Simulation summary

| compound | space group | theory | energy of formation [eV/atom] | measured |
|---|---|---|---|---|
| Sc5Al3N8 | R-3m | PET-MAD-S 1.6 (machine-learned potential) | -1.9 | - |
| TaW2Ti | Imm2 | optPBE-vdW | -0.1 | - |
| K4Na3AgO4 | I-42m | DFT (PBEsol) | -1.0 | - |
| NiAs-type CoS | P63/mmc | hybrid DFT (HSE06) | -0.3 | formation enthalpy -19.8 kcal/mol (β, 298 K) |